Sn-doped CaTiO$_{3}$ perovskite (6 Sn replacing Ti per 8 f.u.), one special quasirandom structure, stress-free
functional: DFT (LDA)
remark: not checked against measurements
ΔE$_{f}$ w.r.t. 0.25 CaTiO$_{3}$ + 0.75 CaSnO$_{3}$ (both perovskite): 33.5 meV per formula unit